crystal  symmetry  case  functional  remark  result  measured
Si7Ge  P-43m  -  DFT-PBEsol  doubtful: it includes the strain energy of another functional's geometry  enthalpy of mixing ΔH_mix with respect to pure Fd-3m germanium and Fd-3m silicon 4.892 meV per atom  -
(11-20)-oriented ScInGaN3 surface  P3m1, no. 156  slab thickness = 9.5 Å  RPBE  -  ionization potential (IP) 4.14 eV  -
Sn2GeSi3N8  Pm  neutral H interstitial, 28-atom cell  DFT (r2SCAN)  -  displacement d_max of the most displaced host atom 0.521 Å  -
Zr2CN  R-3m, no. 166  neutral O in an interstitial position (O_i), periodic cell with 28 atoms  DFT-PBEsol  -  electronic density of states near the Fermi level (within about 0.4 eV) 0.211 states/eV per atom  -
NbWS4  P-3m1, no. 164  In substituting for W (In_W), with 25% indium  DFT (LDA)  doubtful  electronic density of states near the Fermi level (within about 0.4 eV) 0.426 states/eV per atom  -
titanium orthosilicate (TiSiO4)  Cmmm, no. 65  (100) surface, slab thickness = 12.6 Å  DFT-PBE  -  ionization potential (IP) 7.59 eV  -
GaBAsN  Cm, no. 8  -  DFT-PBEsol  -  relative permittivity ε_r (electronic contribution, averaged over directions) 10.38; n_avg (long-wavelength limit, mean over directions) 3.221  -
iron arsenic sulfide (FeAsS)  P2_1/c, no. 14  (100) surface, slab thickness = 10.4 Å  DFT (LDA)  doubtful  surface energy per unit area 1.42 J m-2  -
cubic K2SiF6  Fm-3m  (110) surface, 11.4 Å film  DFT-PBEsol  -  ionization potential (IP) 8.31 eV  -
(0001)-oriented hexagonal sodium antimonide surface  P6_3/mmc, no. 194  slab thickness = 9.5 Å  DFT-PBEsol  -  conduction band minimum below the vacuum level 2.25 eV  Na3Sb (hexagonal, P63/mmc): electron affinity = 2.5 eV (n-type photocathode)
(010)-oriented TlBiCl4 surface  Cmmm, no. 65  slab thickness = 15.2 Å  DFT (LDA)  -  calculated E_g 1.58 eV  -
BiVC2  P63mc  sheet, 3 layers  DFT (r2SCAN)  doubtful  electron work function 5.86 eV  -